[r2SCAN] Ti₃MnO₈ (space group Cm): Ti–neighbour distance averaged over the 5 closest atoms = 1.926 angstrom